Simulation summary

Br2Cl4ORu2 (C2/m); r2SCAN+rVV10; ΔH_f: -0.73 eV per atom
CY9 (P21/m); DFT-r2SCAN; theoretical density: 4.40 g/cc; decomposition energy ΔE_d (compound minus competing phases): 19 meV atom⁻¹; crystal binding energy relative to isolated atoms: 4.58 eV per atom; D(E_F): 0.74 per eV per atom
Ra2BaIrO6 (P-1); DFT-r2SCAN; theoretical density: 8.57 g/cc; decomposition energy ΔE_d (compound minus competing phases): -44 meV atom⁻¹; crystal binding energy relative to isolated atoms: 5.09 eV per atom
CuAlSn2 (C2); DFT-r2SCAN; magnetization M: 0.00 μB per atom
OZr3 (Cmmm); DFT-r2SCAN; magnetization M: 0.00 μB per atom
S6Si2Zr (P21/c); r2SCAN+rVV10; computed minimum direct band gap: 1.15 eV
Pt3SiY2 (P21/c); DFT-r2SCAN; average volume per atom: 19.2 Å³/atom
BaBe2N2 (I4/mcm), (0 0 1) slab; DFT-r2SCAN; surface energy γ: 0.84 J/m^2
Ga3O6Sc (Cm); DFT-r2SCAN; magnetization M: 0.00 μB per atom
GeN3PSr (P21); DFT-r2SCAN; ΔH_f: -0.81 eV per atom
CNb2S2Sr (P4/mmm), non-spin-polarized; DFT-r2SCAN; computed band gap: 0.00 eV
Ge4In4Li4Sr (P-3m1); DFT-r2SCAN; ΔH_f: -0.36 eV per atom
TbInSiO5 (P212121); DFT-r2SCAN; ΔH_f: -2.93 eV per atom
Ag2MnCO2F5 (P-1); r2SCANh; computed minimum direct band gap: 3.10 eV; theoretical density: 4.37 g/cc
AlBiSn2 (Pmn21); r2SCAN+rVV10; theoretical density: 5.88 g/cc; decomposition energy ΔE_d (compound minus competing phases): 18 meV atom⁻¹; crystal binding energy relative to isolated atoms: 3.29 eV per atom; D(E_F): 0.01 per eV per atom
CrTiMoO6 (Cmmm); r2SCAN+U; theoretical density: 5.11 g/cc; decomposition energy ΔE_d (compound minus competing phases): 11 meV atom⁻¹